Computed values

AlB4P3As2 (space group No. 160), at 3 gigapascals
functional: GGA-PBEsol
remark: without LO-TO splitting
highest-frequency Γ mode without LO–TO splitting: 775 cm⁻¹